PbGe2SiO8 (Cmmm), on the lattice of SnGe2SiO8
functional: PBEsol
lowest zone-center optical phonon frequency (negative if imaginary): 87.30 cm⁻¹